DFT results

crystal, system, theory, remark, ¹⁷O QCC (C_Q) [MHz]
amorphous InGaZnO4, "O atom (bonded to 2 Ga; to 1 In, 1 Ga and 1 Zn without the defect; 2.74 Å from the defect) at an O vacancy (charge +2; the missing O was bonded to 1 In and 2 Ga; nearest metals In at 2.1 Å, Ga at 2.6 Å, Ga at 2.7 Å, Ga at 2.8 Å and Zn at 3.0 Å)", LAK on r2SCAN geometries, such values missed their lab check; a learned potential made the glass; includes a lasting rearrangement of the glass, -5.78